CrB-type vanadium monoboride (ε_biax = +2.4% in the (100) plane, all other strains zero) was studied in DFT (r2SCAN), where its electronic DOS in a window of about ±0.2 eV centered on the Fermi energy equals 0.315 states/eV per atom, its mean Fermi velocity ⟨v_F⟩ equals 3.965 10⁵ m/s, its E(ε) − E(0) equals 22.57 meV atom⁻¹ and its average in-plane normal stress (+ tensile, − compressive) equals 15.88 GPa.